Hf<sub>3</sub>TaC<sub>4</sub> [Pm-3m, #221]
functional: DFT (r2SCAN)
elastic shear modulus: 214.8 GPa
elastic modulus (E): 509 GPa

KIr<sub>2</sub>Sb<sub>2</sub> [I4/mmm, #139], no spin
functional: DFT (r2SCAN)
elastic shear modulus: 27 GPa
elastic modulus (E): 68 GPa

GaHfTe [P4/nmm, #129]
functional: DFT (PBE)
elastic shear modulus: 54 GPa
elastic modulus (E): 136 GPa

GaTeCl [Pnnm, #58]
functional: r2SCAN+rVV10
elastic shear modulus: 15 GPa
elastic modulus (E): 38 GPa

Cs<sub>2</sub>HgGePo<sub>4</sub> [I-42m, #121]
functional: r2SCAN+rVV10
elastic shear modulus: 7 GPa
elastic modulus (E): 18 GPa

ScAu [Pm-3m, #221]
functional: DFT (PBE)
elastic shear modulus: 37 GPa
elastic modulus (E): 99 GPa

NaB<sub>2</sub>F<sub>7</sub> [Pc, #7]
functional: DFT (r2SCAN)
elastic shear modulus: 5 GPa
elastic modulus (E): 13 GPa

Mg<sub>2</sub>Ni<sub>3</sub>Al [R-3m, #166]
functional: DFT (r2SCAN)
elastic shear modulus: 73 GPa
elastic modulus (E): 182 GPa

Y<sub>3</sub>ZrRh<sub>4</sub> [P4/mmm, #123]
functional: DFT (r2SCAN)
elastic shear modulus: 39.1 GPa
elastic modulus (E): 106 GPa

EuThIr<sub>4</sub> [F-43m, #216]
functional: DFT (r2SCAN)
elastic shear modulus: 77 GPa
elastic modulus (E): 205 GPa

ScCr<sub>2</sub>B<sub>4</sub> [Immm, #71], no spin
functional: DFT (r2SCAN)
elastic shear modulus: 216 GPa
elastic modulus (E): 505 GPa

Gd<sub>2</sub>ScB<sub>6</sub> [P6/mmm, #191]
functional: DFT (PBE)
elastic shear modulus: 147 GPa
elastic modulus (E): 338 GPa